{"formula": "Co dopant on the interfacial Ni site of the NiSi2(001)/Si(001) contact", "case": "impurity sheet density 1.69×10¹⁴ cm⁻²", "xc": "r²SCAN", "remark": "an idealized interface; this method failed its lab check", "segregation energy (from the interior of NiSi2) [eV]": 0.17, "shift of the electron barrier (doped less clean) [eV]": 0.02}
{"formula": "Ga substituting for Si at the Pt2Si(001)/Si(001) interface", "case": "impurity sheet density 1.69×10¹⁴ cm⁻²", "xc": "HSE", "remark": "another sort of site lies lower; the contact is strongly strained; an idealized interface; the same calculation in r2SCAN failed its lab check", "segregation energy (from the interior of Si) [eV]": -0.94, "segregation energy (from the interior of Pt2Si) [eV]": -0.60, "partition energy (inside Pt2Si less inside Si) [eV]": -0.33}
{"formula": "Cd substituting for Al, Ga or In at the In0.5Al0.5P/In0.5Ga0.5P(001) interface", "case": "impurity sheet density 0.78×10¹⁴ cm⁻²", "xc": "r²SCAN", "segregation energy (from the interior of In0.5Ga0.5P) [eV]": 0.04, "segregation energy (from the interior of In0.5Al0.5P) [eV]": -0.14}
{"formula": "hydrogen interstitial at the interface between β-Si3N4 and the Si(111) substrate", "case": "impurity sheet density 1.95×10¹⁴ cm⁻²", "xc": "r²SCAN", "remark": "an idealized interface; this method failed its lab check", "segregation energy (from the interior of Si) [eV]": -1.75, "potential step from the dopant (rise of Si3N4's bands against Si's) [eV]": -0.10}
{"formula": "Si substituting for Ga at the Pd(001)/GaN(0001) interface", "case": "impurity sheet density 1.42×10¹⁴ cm⁻²", "xc": "r²SCAN", "remark": "the reference site may not be converged; a lone dopant may differ; an idealized interface; this method failed its lab check on Si and Ge", "segregation energy (from the interior of GaN) [eV]": -1.32}
{"formula": "Sc substituting for Co at the CoSi2(001)/Si(001) interface with a half monolayer of Co", "case": "impurity sheet density 1.69×10¹⁴ cm⁻²", "xc": "r²SCAN", "remark": "another sort of site lies lower; the contact is strongly strained; a lone dopant may differ; an idealized interface; this method failed its lab check", "segregation energy (from the interior of CoSi2) [eV]": -2.65}
{"formula": "Te_Ge or Te_Si at the Ge/Si(110) interface", "case": "impurity sheet density 0.8×10¹⁴ cm⁻²", "xc": "r²SCAN", "segregation energy (from the interior of Si) [eV]": -0.16, "segregation energy (from the interior of Ge) [eV]": 0.05}
{"formula": "NiSi2(111)/Si(111) interface (type B) with interstitial H", "case": "impurity sheet density 0.49×10¹⁴ cm⁻²", "xc": "r²SCAN", "remark": "another sort of site lies lower; an idealized interface; this method failed its lab check", "segregation energy (from the interior of Si) [eV]": -1.18, "segregation energy (from the interior of NiSi2) [eV]": -1.41, "shift of the electron barrier (doped less clean) [eV]": -0.03}
{"formula": "(100)-oriented NiSi contact on (111)-oriented silicon, with arsenic substituted for silicon at the interface", "case": "impurity sheet density 0.65×10¹⁴ cm⁻²", "xc": "r²SCAN", "remark": "a nearly equal site gives another shift; the contact is strongly strained; the reference site may not be converged; an idealized interface; this method failed its lab check", "segregation energy (from the interior of Si) [eV]": -0.46, "segregation energy (from the interior of NiSi) [eV]": -0.62}
{"formula": "In in place of Al or Ga at the interface of Al0.25Ga0.75As on GaAs(001)", "case": "1.56×10¹⁴ per cm²", "xc": "HSE", "segregation energy (from the interior of GaAs) [eV]": -0.03, "segregation energy (from the interior of Al0.25Ga0.75As) [eV]": 0.00, "partition energy (inside Al0.25Ga0.75As less inside GaAs) [eV]": -0.03, "shift of the band offsets (Al0.25Ga0.75As less GaAs) [eV]": 0.00}
{"formula": "(212)-oriented NiGe contact on (001)-oriented germanium, with aluminum substituted for germanium at the interface", "case": "impurity sheet density 1.55×10¹⁴ cm⁻²", "xc": "HSE", "remark": "the contact is strongly strained; an idealized interface; the same calculation in r2SCAN failed its lab check", "segregation energy (from the interior of Ge) [eV]": -1.09, "segregation energy (from the interior of NiGe) [eV]": -0.14, "partition energy (inside NiGe less inside Ge) [eV]": -0.95}
{"formula": "Pt in place of Ti at the interface of C54-TiSi2(111) on Si(001)", "case": "0.56×10¹⁴ per cm²", "xc": "r²SCAN", "remark": "another sort of site lies lower; an idealized interface; this method failed its lab check", "segregation energy (from the interior of C54-TiSi2) [eV]": -1.63, "shift of the electron barrier (doped less clean) [eV]": 0.07}
{"formula": "Ga- or In-site Mg at the In0.5Ga0.5As-on-InP(001) interface", "case": "impurity sheet density 1.43×10¹⁴ cm⁻²", "xc": "HSE", "segregation energy (from the interior of InP) [eV]": -0.14, "segregation energy (from the interior of In0.5Ga0.5As) [eV]": 0.07, "partition energy (inside In0.5Ga0.5As less inside InP) [eV]": -0.21}
{"formula": "Pb substituting for Ge or Si at the interface between Si0.5Ge0.5 and the Ge(001) substrate", "case": "impurity sheet density 1.55×10¹⁴ cm⁻²", "xc": "HSE", "remark": "the alloy is an ordered stand-in", "segregation energy (from the interior of Ge) [eV]": -0.02, "segregation energy (from the interior of Si0.5Ge0.5) [eV]": -0.04, "partition energy (inside Si0.5Ge0.5 less inside Ge) [eV]": 0.02, "shift of the band offsets (Si0.5Ge0.5 less Ge) [eV]": 0.00}
{"formula": "(001)-oriented PdGe contact on (111)-oriented germanium, with boron substituted for germanium at the interface", "case": "impurity sheet density 1.2×10¹⁴ cm⁻²", "xc": "r²SCAN", "remark": "an idealized interface; this method failed its lab check", "segregation energy (from the interior of Ge) [eV]": -0.40, "segregation energy (from the interior of PdGe) [eV]": -0.95, "partition energy (inside PdGe less inside Ge) [eV]": 0.55}
{"formula": "Sb_Ge or Sb_Si substitutional defect at the NiSi0.5Ge0.5(10-1)/Si0.5Ge0.5(111) interface", "case": "impurity sheet density 1.88×10¹⁴ cm⁻²", "xc": "HSE", "remark": "a nearly equal site gives another shift; an idealized interface; the same calculation in r2SCAN failed its lab check", "segregation energy (from the interior of Si0.5Ge0.5) [eV]": -1.05, "segregation energy (from the interior of NiSi0.5Ge0.5) [eV]": -0.48, "partition energy (inside NiSi0.5Ge0.5 less inside Si0.5Ge0.5) [eV]": -0.57, "shift of the electron barrier (doped less clean) [eV]": -0.05}
{"formula": "Sn substituting for Si at the TiN(001)/Si(001) interface", "case": "impurity sheet density 0.67×10¹⁴ cm⁻²", "xc": "r²SCAN", "remark": "an idealized interface; this method failed its lab check", "segregation energy (from the interior of Si) [eV]": -0.44, "shift of the electron barrier (doped less clean) [eV]": -0.01}
{"formula": "substitutional Mo on the Ni site at the NiSi0.5Ge0.5(010)/Si0.5Ge0.5(001) interface", "case": "impurity sheet density 0.81×10¹⁴ cm⁻²", "xc": "r²SCAN", "remark": "an idealized interface; this method failed its lab check", "segregation energy (from the interior of NiSi0.5Ge0.5) [eV]": -0.21, "shift of the electron barrier (doped less clean) [eV]": 0.01}
{"formula": "Si0.75Ge0.25 on (001) Si with Sb substitution for either Ge or Si at the interface", "case": "impurity sheet density 0.84×10¹⁴ cm⁻²", "xc": "r²SCAN", "remark": "the alloy is an ordered stand-in", "segregation energy (from the interior of Si) [eV]": -0.03, "segregation energy (from the interior of Si0.75Ge0.25) [eV]": 0.01}
{"formula": "(110)-oriented WSi2 contact on (001)-oriented silicon, with tin substituted for silicon at the interface", "case": "impurity sheet density 1.12×10¹⁴ cm⁻²", "xc": "r²SCAN", "remark": "an idealized interface; this method failed its lab check", "segregation energy (from the interior of Si) [eV]": -0.48, "segregation energy (from the interior of WSi2) [eV]": -2.21, "partition energy (inside WSi2 less inside Si) [eV]": 1.73, "shift of the electron barrier (doped less clean) [eV]": -0.04}
{"formula": "(11-21)-oriented Er3Si5 contact on (001)-oriented silicon, with nitrogen substituted for silicon at the interface", "case": "impurity sheet density 1.69×10¹⁴ cm⁻²", "xc": "r²SCAN", "remark": "another sort of site lies lower; the reference site may not be converged; a lone dopant may differ; an idealized interface; this method failed its lab check", "segregation energy (from the interior of Si) [eV]": -2.48, "segregation energy (from the interior of Er3Si5) [eV]": -0.81, "partition energy (inside Er3Si5 less inside Si) [eV]": -1.67}
{"formula": "Pt(001)/GaAs(001) interface with Be on the Ga site", "case": "impurity sheet density 1.56×10¹⁴ cm⁻²", "xc": "r²SCAN", "remark": "a nearly equal site gives another shift; the reference site may not be converged; a lone dopant may differ; an idealized interface; this method failed its lab check on Si and Ge", "segregation energy (from the interior of GaAs) [eV]": -0.45}
{"formula": "Pt dopant on the interfacial Mo site of the MoSi2(110)/Si(001) contact", "case": "impurity sheet density 1.12×10¹⁴ cm⁻²", "xc": "r²SCAN", "remark": "another sort of site lies lower; an idealized interface; this method failed its lab check", "segregation energy (from the interior of MoSi2) [eV]": -1.72, "shift of the electron barrier (doped less clean) [eV]": -0.03}
{"formula": "Cl as an interstitial at the interface of Er3Si5(11-21) on Si(001)", "case": "0.42×10¹⁴ per cm²", "xc": "r²SCAN", "remark": "another sort of site lies lower; a nearly equal site gives another shift; an idealized interface; this method failed its lab check", "segregation energy (from the interior of Si) [eV]": -3.63, "segregation energy (from the interior of Er3Si5) [eV]": -2.08, "shift of the electron barrier (doped less clean) [eV]": -0.09}